Calculated properties

Task: estimate the r²SCAN+rVV10 result for the etch step (*Ge)(*GeH)2GeF + H2O(g) → (*GeH)2GeF(OH) + *GeH (H2O breaking the Ge-Ge back bond) on Ge(110):H (1 H per top Ge) (1.36 nm² supercell).
Answer: change in the cell's outward dipole (at the transition state, from the surface before the step) 0.07 e Å, Hirshfeld charge of the reacting O atom (at the transition state) -0.19 e, Hirshfeld charge of the reacting H atom (at the transition state) 0.03 e and change in the cell's outward dipole (with the products adsorbed, from the surface before the step) -0.03 e Å

Q: What does HSE06 on r²SCAN geometries give for an O atom (bonded to 1 In and 3 Zn; 3.35 Å from the defect) at an O vacancy (charge 0; the missing O was bonded to 1 In and 2 Zn; nearest metals Zn at 1.2 Å, In at 1.8 Å, Zn at 2.5 Å, Zn at 3.3 Å and Zn at 3.3 Å) in non-crystalline In–Ga–Zn oxide with [In]:[Ga]:[Zn] = 2:1:3 (remark: such values missed their lab check; a learned potential made the glass)?
A: The quadrupole coupling C_Q of ¹⁷O is 2.70 MHz.

Q: What does r²SCAN ΔSCF on r²SCAN+rVV10 geometries give for a surface O atom (bonded to Si, and to Ni of the adsorbate; level with the adsorbate-free surface's top heavy atom) beside the adsorbed product of the step O-H* + NiCp2 → O-Ni(C5H5)* + CpH on α-cristobalite SiO2(101) surface with 4.9 single silanol groups per nm² (adsorption density 0.61 nm⁻²) (remark: its lab check passed, but had no case like this; the product may have lower forms)?
A: The core-level O 1s binding energy (from the vacuum level of the adsorbate-free surface, calibrated to one measured line) is 536.68 eV, the core-level O 1s binding-energy shift (relative to the substrate's own line) is -1.29 eV, the initial-state part of the O 1s shift (relative to the substrate's own line) is -0.48 eV and the final-state (screening) part of the O 1s shift (relative to the substrate's own line) is -0.81 eV.

Task: estimate the HSE06 on r²SCAN geometries result for a Ga atom (bonded to 5 O; 3.22 Å from the defect) at interstitial H (charge -1; as a hydroxyl; nearest metals Ga at 2.5 Å, In at 2.7 Å, Ga at 2.9 Å, In at 2.9 Å and Ga at 3.1 Å) in non-crystalline In–Ga–Zn oxide with [In]:[Ga]:[Zn] = 2:3:1 (remark: such values missed their lab check; a learned potential made the glass; metals trap two of the electrons, and in HSE06 such forms are almost never as stable as charge +1).
Answer: quadrupole coupling C_Q of ⁷¹Ga 14.3 MHz

Task: estimate the rev-vdW-DF2//r²SCAN+rVV10 result for the reaction O-H* + WF6 → O-WF5* + HF (first ligand exchange) on Si0.5Ge0.5(100) with Si–OH and Ge–H on each Si–Ge dimer, placed on alternate sides of the dimer row (surface cell area 1.22 nm²) (remark: r2SCAN+rVV10 missed its lab check on barriers; one random arrangement of the alloy).
Answer: activation barrier (from the adsorbed state) 0.50 eV, transition-state energy (relative to the separated reactants) 0.13 eV, reverse barrier (from the adsorbed products) 1.15 eV and overall barrier (largest rise from any state to a later one, desorption included) 0.50 eV

Q: What does DD-PBE0 on HSE06 geometries give for the carbon–hafnium complex (C_O–Hf_Zr) in baddeleyite (zirconia) (charge +3, spin 1/2, on the O site with 3 Zr at a mean 2.09 Å, about C1 symmetry, nucleus: Zr with 7 O at 2.09 to 2.23 Å, 2.92 Å from the atom with the most spin) (remark: the isotropic part lacks core polarization)?
A: The axial ⁹¹Zr hyperfine coupling b (A∥ = a + 2b) is -1.88 MHz.

Q: What does a collision-limit estimate on PBE0-D3(BJ) give for the gas-phase reaction MgCpMe → MgCp + Me (remark: not checked against measurements)?
A: The log10 of an upper bound on the high-pressure rate constant in s⁻¹ (200 °C) is -11.3, the log10 of an upper bound on the high-pressure rate constant in s⁻¹ (300 °C) is -6.3 and the log10 of an upper bound on the high-pressure rate constant in s⁻¹ (400 °C) is -2.8.

Q: What does ωB97X-D3(BJ) give for the gas-phase protolysis Ru(C2H5)Cp(CO)2 + HBr → Ru(C2H5)Br(CO)2 + CpH?
A: The H-C distance (new bond in the second product) is 1.11 Å and the H-C Mayer bond order (new bond in the second product) is 0.92.

Q: What does binary-encounter-Bethe (BEB) theory on G0W0 levels//ωB97X-D3(BJ) give for gaseous Ti(vinyl)Cl3 (name: trichloro(vinyl)titanium) (remark: not checked against measurements)?
A: The total electron-impact ionization cross section at 12 eV is 0.251 Å², the total electron-impact ionization cross section at 15 eV is 2.64 Å², the total electron-impact ionization cross section at 20 eV is 7.18 Å², the total electron-impact ionization cross section at 30 eV is 13.2 Å², the total electron-impact ionization cross section at 50 eV is 17.9 Å² and the total electron-impact ionization cross section at 70 eV is 18.7 Å².

Task: estimate the r²SCAN on HSE06 geometries result for Cl on O's site next to Zn on Al's site in alpha-Al2O3 in R-3c (charge +1, spin 1/2, about C1 symmetry, nucleus: O with 3 Al at 1.82 to 1.92 Å, 2.68 Å from the atom with the most spin).
Answer: quadrupole coupling eQVzz/h of ¹⁷O 3.05 MHz and net spin on the atom (in its Voronoi cell) 0.033 electrons

Q: What does one-shot HSE06 on r²SCAN+rVV10 orbitals and geometries give for a free-standing (001) film of 6 cation layers cut from polar orthorhombic (Pca21) Hf0.5Zr0.5O2 (polar axis c, Hf and Zr in alternate planes, 1×2 cell, with 2 × (OH⁻ added on the positive face and H⁺ added on the negative face), doped with 1 N for O and 1 F for O per 53 Å² cell, dopants in the outermost cation layer at the polarization's positive face) (remark: the same calculation in r2SCAN+rVV10 missed its lab check; includes a lasting rearrangement of the host)?
A: The segregation energy from the film's middle (negative if favorable) is -1.532 eV per N.

Task: estimate the DFT-r2SCAN result for one extra Co atom in zirconium diboride (ZrB2) in P6/mmm (B-site kick-out, with the displaced B kept in the cell).
Answer: magnetic moment of Co 0 μB, relaxation volume 20.6 Å³ and shortest Co-B distance 1.93 Å

Task: estimate the RPBE on r²SCAN geometries result for Ir migration by the vacancy mechanism in NiAl in Pm-3m (on Ni's site, paired with a vacancy of Ni, rich limits set by the pure elements or spontaneous vacancies, ignoring other compounds) (remark: the same calculation in r2SCAN missed its lab check; diffusion in real samples may be far faster).
Answer: activation energy of diffusion with equilibrium vacancies (Ni-rich) 4.12 eV and activation energy of diffusion with equilibrium vacancies (Al-rich) 3.08 eV

Task: estimate the DFT-HSE06 result for the aluminum–niobium complex (Al_Hf–Nb_Hf) in monoclinic hafnium oxide in P2_1/c (charge -1, spin 1/2, about C1 symmetry, nucleus: O with 1 Nb at 2.03 Å and 2 Hf at 2.08 to 2.10 Å, 2.03 Å from the atom with the most spin).
Answer: isotropic ¹⁷O hyperfine coupling a 2.52 MHz, axial ¹⁷O hyperfine coupling b (A∥ = a + 2b) -4.47 MHz, quadrupole coupling eQVzz/h of ¹⁷O 2.61 MHz, field-gradient asymmetry η 0.82, net spin on the atom (in its Voronoi cell) 0.035 electrons and net p spin on the atom (in its PAW sphere) 0.008 electrons

Task: estimate the B3LYP-D4/C-PCM with no outer waters result for the neutral complex [Ni(C5H7O2)2(H2O)2] in water (octahedral, triplet, ligand bound by 4 carbonyl O; ligand, in any protonation state: acetylacetonate).
Answer: O-H bond length of the most positive H 0.971 Å, zero-point energy 712.9 kJ/mol and coordination number of Ni 6

Q: What does detailed balance with unit sticking on r²SCAN+rVV10//rev-vdW-DF2 give for AlH2(Me-amd) adsorbed on Al-terminated θ-CuAl2(001) (Me-amd: N,N'-dimethylacetamidinate) (remark: the same calculation in rev-vdW-DF2 missed its lab check on binding energies)?
A: The log10 of the desorption rate constant in s⁻¹ (300 °C) is -1.3 and the log10 of the desorption rate constant in s⁻¹ (400 °C) is 2.0.

Task: estimate the G0W0@ωB97X-D3(BJ)//ωB97X-D3(BJ) result for gaseous WOCl4(thf) (name: tetrachlorooxo(tetrahydrofuran)tungsten) (remark: not checked against measurements).
Answer: binding energy of occupied level 7 (counted from the highest, with levels of like energy grouped) 12.9 eV, binding energy of occupied level 8 (counted from the highest, with levels of like energy grouped) 13.0 eV, binding energy of occupied level 9 (counted from the highest, with levels of like energy grouped) 13.5 eV, binding energy of occupied level 10 (counted from the highest, with levels of like energy grouped) 13.5 eV, binding energy of occupied level 11 (counted from the highest, with levels of like energy grouped) 13.7 eV and binding energy of occupied level 12 (counted from the highest, with levels of like energy grouped) 14.3 eV

Q: What does HSE06 on r²SCAN geometries give for an In atom (bonded to 5 O; 3.62 Å from the defect) at interstitial H (charge -1; as a hydroxyl; nearest metals Zn at 2.3 Å, Zn at 2.5 Å, In at 2.8 Å, Zn at 3.3 Å and In at 3.3 Å) in amorphous oxide of In and Zn in the atomic ratio 1:1 (remark: such values missed their lab check, which had only other elements; a learned potential made the glass; it may ionize in a larger cell; metals trap two of the electrons, and in HSE06 such forms are almost never as stable as charge +1)?
A: The quadrupole coupling C_Q of ¹¹⁵In is -390 MHz.

Q: What does r²SCAN+rVV10 give for the removal of one surface atom as SiHBr(g) on Si(111)-(2×2) adatom/rest-atom model + 3.9 HBr/nm² (adsorbed on the bare surface) (surface unit cell of 1.53 nm²) (remark: not checked against measurements; a rebuilt layer, which a real surface needn't reach; an upper bound)?
A: The removal energy (at the easiest site found, with any ligands taken from the surface) is 4.57 eV.

Task: estimate the DD-r²SCAN result for a phosphorus-on-oxygen substitution (P_O) in beta-gallium oxide (O site with Ga coordination number 3 and average bond distance 1.87 Å, supercell moment 1 μB for charge +2, 0 μB for charge +1, metastable atomic arrangement for charge +2) (remark: one charge is never the lowest (negative U); such values missed their lab check).
Answer: emission width at 0 K (electron capture at charge +2) 0.58 eV

Q: What does r²SCAN-D4//ωB97X-D3(BJ) give for the reactant complex of the gas-phase insertion Ta(CH3)3Cl2 + SiCl2 → Ta(SiCl3)(CH3)3Cl (singlet) (remark: not checked against measurements)?
A: The enthalpy at 298 K relative to the separated reactants is -13.7 kJ/mol.

Task: estimate the harmonic transition-state theory on RPBE//rev-vdW-DF2 result for the reaction Ru(C6H6)(chd)* → Ru(chd)* + C6H6* on Ru(10-11) (chd: 1,3-cyclohexadiene) (remark: an adsorbate's ring lies on the surface, and has nearly left its metal; the path may rise further; only an estimate, as no saddle converged; further bonds break past the saddle).
Answer: log10 of the backward rate constant in s⁻¹ (300 °C, per site at unit coverages) -14.1

Task: estimate the DFT-HSE06 result for P_Si at a Si dangling-bond site backed by three Si atoms near the Si(001)/Al2O3 interface (in the silicon layer, 0.6 Å away from interface 2 with Al2O3, bottom (001) face) (remark: one site in one model).
Answer: net spin moment (charge state 0) 0.00 μB, length of the P atom's shortest bond, to Si (charge state 0) 2.286 Å and intrinsic atomic orbital (IAO) charge of the P atom (charge state 0) -0.28 e

Q: What does B3LYP-D4/C-PCM give for TS3, NH3-assisted Si-Ge hydrolysis of SiH(GeH3)(OH)-GeH3 (SiGe cluster), aq. (3 further explicit waters, etchant at 1 mol/L, associative path; at this point: H transfer)?
A: The Si-Ge distance (bond to the leaving group) is 4.065 Å and the magnitude of the imaginary frequency is 1418 cm-1.

Task: estimate the DFT-HSE06 result for a phosphorus-on-magnesium substitution (P_Mg) in MgSe8Zn7 in F-43m (ordered phase of the alloy) (remark: the host's gap may be too narrow).
Answer: transition level above valence band (+1/0) 1.69 eV, transition level below conduction band (+1/0) 0.80 eV, transition level above valence band (0/-1) 2.21 eV and transition level below conduction band (0/-1) 0.29 eV

Task: estimate the ωB97X-D3(BJ) result for the transition state of the gas-phase reaction CoCp2 + Si(NH2)4 → Co(NH2)Cp + Si(NH2)3(cyclo[CHCHCHCHCH]) (quartet path; second reactant: a molecular model of an amino group; surface modeled: silicon nitride) (remark: another of the model's groups binds in the highest saddle, which may lie too low).
Answer: Si-C distance (forming bond) 2.42 Å and Si-C Mayer bond order (forming bond) 0.46

Q: What does LAK on r²SCAN geometries give for Cl-doped GaN (P63mc, 1.39% of N sites substituted, 6.1×10²⁰ cm⁻³) (neutral dopants arranged periodically, fixed undoped r2SCAN cell, without spin-orbit interaction) (remark: not checked against measurements)?
A: The shift of the valence band edge on doping (aligned at the host's cores) is -0.047 eV, the spectral weight kept by the valence band edge is 97 %, the share of the valence band edge on Cl is 0.1 %, the shift of the conduction band edge on doping (aligned at the host's cores) is -0.080 eV, the spectral weight kept by the conduction band edge is 98 % and the share of the conduction band edge on Cl is 0.4 %.

Q: What does DFT-PBEsol give for the perovskite modification of LaLuO3 (single-domain P21/c phase at 0 K, (111) thin film with +2% in-plane biaxial strain, axes a_pc ≤ b_pc ≤ c_pc, strain held fixed) (remark: not checked against measurements)?
A: The permittivity between fields of ±1 MV/cm (normal to the film) is 33.0, the polarization induced by 1 MV/cm (normal to the film) is 2.84 μC/cm² and the energy density stored at 1 MV/cm (normal to the film) is 1.42 J/cm³.

Task: estimate the DFT-HSE06 result for V_O with 2 Al replacing 2 adjacent Hf near the a-HfO2/a-SiO2 interface (a-HfO2 side of interface 1, d = 1.2 Å) (remark: one site in one model; this method missed its lab check).
Answer: isotropic Hf-177 hyperfine coupling of the atom with the most spin (charge state -1) 73.2 MHz

Task: estimate the ωB97M-V//ωB97X-D3(BJ) result for WH3Cl2 + AlH3 → WH4Cl + AlH2Cl (gas-phase ligand exchange) (remark: not checked against measurements; strong spin-orbit coupling is left out).
Answer: reaction enthalpy at 298 K -13.7 kJ/mol, Gibbs energy of reaction at 100 °C and 1 bar -20.6 kJ/mol, Gibbs energy of reaction at 200 °C and 1 bar -22.7 kJ/mol, Gibbs energy of reaction at 300 °C and 1 bar -24.8 kJ/mol and Gibbs energy of reaction at 400 °C and 1 bar -27.0 kJ/mol

Q: What does harmonic transition-state theory on r²SCAN+rVV10//rev-vdW-DF2 give for the reaction HCl* + O* → OH* + Cl* on Al/Cu-terminated η2-CuAl(001) (axes b < c < a) (remark: the same calculation in rev-vdW-DF2 missed its lab check on barriers)?
A: The log10 of the forward rate constant in s⁻¹ (200 °C, per site at unit coverages) is 11.9, the log10 of the forward rate constant in s⁻¹ (300 °C, per site at unit coverages) is 12.1, the log10 of the forward rate constant in s⁻¹ (400 °C, per site at unit coverages) is 12.2 and the log10 of the backward rate constant in s⁻¹ (300 °C, per site at unit coverages) is -2.1.

Q: What does LAK ΔSCF on r²SCAN geometries give for an O atom (neighbours Ga at 1.89 Å (which has 5 O), Zn at 1.96 Å (3 O), Zn at 1.97 Å (4 O), Zn at 2.02 Å (4 O); 2.76 Å from the defect) at an O vacancy holding one H (charge +1; as H on metal; the missing O was bonded to 1 Ga and 2 Zn; nearest metals Ga at 1.7 Å, Zn at 1.9 Å, Zn at 3.3 Å, Zn at 3.3 Å and Ga at 3.3 Å) in amorphous Ga-Zn oxide (Ga:Zn = 1:2) (remark: not checked against measurements; a learned potential made the glass; without the cell's charged background, about 0.2 eV higher per unit of positive charge)?
A: The core-level O 1s binding-energy shift (relative to its element's mean in the defect-free film) is 0.04 eV.